crystal	symmetry	case	method	result
SnSi7C4Ge4	P3m1	ε_biax = -1.6% in the (0001) plane	PET-OMat-S (machine-learned potential)	energy relative to the unstrained structure 4.303 meV per atom; direction-averaged in-plane stress σip (positive for tension) -2.606 GPa
cadmium(II) chloride (CdCl2)	-	two-dimensional structure, ε_biax = +2% in plane	DFT-r2SCAN	energy relative to the unstrained structure 3.182 meV per atom; average in-plane stress (tensile positive) 0.809 N/m
ScHf2TaO8	I-4	+3% biaxial strain in the (001) plane, other dimensions held	DFT-PBEsol	energy relative to the unstrained structure 29.52 meV per atom; direction-averaged in-plane stress σip (positive for tension) 14.07 GPa
Ti2NbVN4	Pmmm	-1% biaxial strain in the (001) plane	PET-OMAD-S (machine-learned potential)	energy relative to the unstrained structure 3.049 meV per atom; direction-averaged in-plane stress σip (positive for tension) -5.188 GPa